First-principles data

| formula | system | functional | remark | result |
|---|---|---|---|---|
| β-Si3N4(0001) with 6.0 OH and 6.0 NH per nm², carrying the product of O-H* + RuCpEt(CO)2 → O-Ru(C5H5)(CO)2* + C2H6 | reaction Ru(C5H5)(CO)2* + H2 → RuH(C5H5)(CO)2* + H* (with that H on an atom that held the fragment), 1.50 nm² supercell | ωB97M-V//r²SCAN+rVV10 | not checked against measurements; the slab has a lower form | activation energy from the adsorbed state 1.46 eV; E_TS relative to the separated reactants 1.36 eV |
| α-cristobalite SiO2(101) with a surface OCH3 density of 4.9 nm⁻² | RuO4 adsorbed, 1.63 nm² supercell | r²SCAN+rVV10 | - | dipole moment change per cell upon adsorption (positive end outward = positive) -0.23 e Å; zero-point correction to the adsorption energy, ΔE_ZPE 0.02 eV; entropy of adsorption in the harmonic approximation at 250 °C and 1 bar -142 J/(mol K) |
| amorphous WO3 with 4.1 OH per nm² (a model of tungsten's native oxide), carrying the product of O-H* + Ru(dmbd)(CO)3 → O-Ru(CO)3(dmbd·H)* | H2 adsorbed, 1.46 nm² cell | transition-state theory on r²SCAN+rVV10 | not checked against measurements; one patch of a glass that a learned potential made | Arrhenius activation energy of molecular desorption at 250 °C 0.01 eV; log10 of the prefactor of molecular desorption in s⁻¹ at 250 °C 13.1; log10(k_des/s⁻¹) for molecular desorption at 250 °C 13.0; log10(k_des/s⁻¹) for molecular desorption at 350 °C 13.0; log10(k_des/s⁻¹) for molecular desorption at 450 °C 13.0 |
| Si(100)-(2×1), with one Cl on each dimer atom | reaction Mo(PhEt)2 → Mo(PhEt)* + PhEt (Mo(PhEt)2 = bis(ethylbenzene)molybdenum), 1.18 nm² cell | HSE06-D3(BJ)//r²SCAN+rVV10 | r2SCAN+rVV10 missed its lab check on barriers; a lower path may exist; a structure isn't fully relaxed; from a constrained structure, not a true saddle; its electronic state is in doubt | E_TS relative to the separated reactants 1.24 eV |
| bare TiN(100) | reaction [C4H9S]* + Mo(CO)6 → [C4H9S]Mo(CO)5* + CO at a full inhibitor layer of butanethiol (bound by BuSH → C4H9S* + ½ H2; 5.6 per nm²), 1.78 nm² cell | r²SCAN+rVV10 | not checked against measurements; from a constrained structure, not a true saddle; the reference layer relaxed to a lower form | E_TS relative to the separated reactants 4.73 eV |
| clean Co(0001) surface | reaction [C4H7O]* + MoCl5 → Cl* + [C4H7O]MoCl4* at a full inhibitor layer of butanal (bound by butanal → C4H7O* + ½ H2; 6.1 per nm²), less one molecule per cell,, 1.47 nm² supercell | optB88-vdW//r²SCAN+rVV10 | not checked against measurements; the reference layer relaxed to a lower form | ΔE, separated reactants → adsorbed products -1.26 eV |
| amorphous TiO2 with 4.1 OH per nm², carrying the product of O-H* + Mo(PhEt)2 → O-Mo(PhEt)(PhEt·H)* | H2 adsorbed, 1.46 nm² cell | transition-state theory on r²SCAN+rVV10 | not checked against measurements; one patch of a glass that a learned potential made; the precursor's own reaction is doubtful | log10 of the prefactor of molecular desorption in s⁻¹ at 250 °C 12.2; log10(k_des/s⁻¹) for molecular desorption at 150 °C 12.3; log10(k_des/s⁻¹) for molecular desorption at 250 °C 12.3; log10(k_des/s⁻¹) for molecular desorption at 350 °C 12.3; log10(k_des/s⁻¹) for molecular desorption at 450 °C 12.3 |
| OH-terminated amorphous HfO2 (6.7 groups/nm²) bearing O-Ru(PhEt)(Et-chd·H)* formed from Ru(PhEt)(Et-chd) and O-H* | reaction Ru(PhEt)(Et-chd·H)* + H2 → RuH(PhEt)(Et-chd·H)* + H* (with that H on an atom that held the fragment), 1.19 nm² supercell | optB88-vdW//r²SCAN+rVV10 | not checked against measurements; a lower path may exist; one patch of a glass that a learned potential made; the precursor's own reaction is doubtful | activation energy from the adsorbed state 1.34 eV; E_TS relative to the separated reactants 1.15 eV |
| (110)-oriented W with a (2×1) superstructure of O in threefold hollows (one O per two surface W atoms) | reaction Ru(EtCp)2 → C14H17Ru* + H* (by C-H scission, on the surface's metal atoms; Ru(EtCp)2 = bis(ethylcyclopentadienyl)ruthenium), supercell area 1.13 nm², p_gas = 10 Pa | transition-state theory on r²SCAN+rVV10 | this method missed its lab check on sticking probabilities; assumes that the H is carried off | base-10 logarithm of the per-site net rate in s⁻¹ at 150 °C, assuming no competing reactions 4.2; base-10 logarithm of the per-site net rate in s⁻¹ at 250 °C, assuming no competing reactions 3.9; base-10 logarithm of the per-site net rate in s⁻¹ at 350 °C, assuming no competing reactions 3.4; base-10 logarithm of the per-site net rate in s⁻¹ at 450 °C, assuming no competing reactions 2.9 |
| clean Rh(111) surface | tricarbonyl(trimethylenemethane)ruthenium adsorbed on a full inhibitor layer of aniline (bound by aniline → C6H6N* + ½ H2; 3.0 per nm²), less one molecule per cell,, supercell area 0.99 nm², p_gas = 10 Pa | transition-state theory on rev-vdW-DF2//r²SCAN+rVV10 | not checked against measurements; its electronic state is in doubt; r2SCAN+rVV10's magnetism here may be an artefact; with estimated vibrations | log10 of the equilibrium site occupancy (fraction of sites) by the intact molecule at 250 °C, neglecting reactions -8.3 |
| bare Cu(111) | dichlorodimethylsilane adsorbed, 0.88 nm² cell, gas at 10 Pa | transition-state theory on r²SCAN+rVV10 | - | log10 of the equilibrium site occupancy (fraction of sites) by the intact molecule at 250 °C, neglecting reactions -7.3 |
| amorphous Al2O3 with 7.2 OH per nm² | MoF6 adsorbed on a full inhibitor layer of acetic acid (bound by AcOH + OH* → C2H3O2* + H2O; 5.4 per nm²), 1.11 nm² cell, gas at 10 Pa | transition-state theory on rev-vdW-DF2//r²SCAN+rVV10 | not checked against measurements; one patch of a glass that a learned potential made; the inhibitors move aside, over an unknown barrier; the reference layer relaxed to a lower form; the slab has a lower form; with estimated vibrations | log10 of the equilibrium site occupancy (fraction of sites) by the intact molecule at 400 °C, neglecting reactions -12.5 |
| product state of O-H* + MoO2(acac)2 → O-MoO2(acac)* + Hacac on a-Ta2O5 at 4.7 OH nm⁻² | reaction MoO2(acac)* + H2 → MoHO2* + Hacac, supercell area 1.27 nm², p_gas = 10 Pa | transition-state theory on HSE06-D3(BJ)//r²SCAN+rVV10 | not checked against measurements; one patch of a glass that a learned potential made; the precursor's own reaction is doubtful; the reference surface relaxed to a lower form; the slab has a lower form | base-10 logarithm of the per-site net rate in s⁻¹ at 150 °C, assuming no competing reactions -12.3; base-10 logarithm of the per-site net rate in s⁻¹ at 250 °C, assuming no competing reactions -9.3; base-10 logarithm of the per-site net rate in s⁻¹ at 350 °C, assuming no competing reactions -7.4; base-10 logarithm of the per-site net rate in s⁻¹ at 450 °C, assuming no competing reactions -6.0 |
| bare Mo(110) | reaction MoF6 → MoF4* + F* + F* at a full inhibitor layer of 3-hexyne (bound by hexyne → C6H9* + ½ H2; 3.3 per nm²), 1.54 nm² cell | r²SCAN+rVV10 | not checked against measurements; the inhibitors move aside, over an unknown barrier; the top is only an upper limit; the top may be a constrained point on the way into the layer | E_TS relative to the separated reactants -0.90 eV |
| bare NiSi(010) surface, indexed in Pnma with b as the shortest axis | reaction Ru(EtCp)2 → Ru(EtCp)* + EtCp* (Ru(EtCp)2 = bis(ethylcyclopentadienyl)ruthenium) at a full inhibitor layer of butanethiol (bound by BuSH → C4H9S* + H*; 4.4 per nm²), supercell area 1.13 nm², p_gas = 10 Pa | transition-state theory on r²SCAN+rVV10 | not checked against measurements; a structure isn't fully relaxed; a surface atom is drawn up, over an unknown barrier; from a constrained structure, not a true saddle; other bonds change too; the final products' energy is unknown; the inhibitors move aside, over an unknown barrier; the slab has a lower form; with estimated vibrations | base-10 logarithm of the per-site net rate in s⁻¹ at 150 °C, assuming no competing reactions -69.8; base-10 logarithm of the per-site net rate in s⁻¹ at 250 °C, assuming no competing reactions -56.7; base-10 logarithm of the per-site net rate in s⁻¹ at 350 °C, assuming no competing reactions -47.8 |
| hexagonal-phase La2O3(0001) hydroxylated to 10.0 OH groups/nm² | MoO2Cl2 adsorbed on a full inhibitor layer of aniline (bound by aniline + OH* → C6H6N* + H2O; 3.3 per nm²), less one molecule per cell,, 1.20 nm² supercell | r²SCAN+rVV10 | the slab has a lower form; the surface has many forms, and lower ones may exist | nearest-neighbor distance from the molecule's Mo to surface O 2.19 angstrom; nearest-neighbor distance from the molecule's O to surface La 2.51 angstrom; nearest-neighbor distance from the molecule's Mo to inhibitor N 2.15 angstrom; h(Mo) of the precursor above the uppermost heavy atom of the unperturbed layer -1.9 angstrom; net Bader charge on the adsorbed molecule -0.40 e |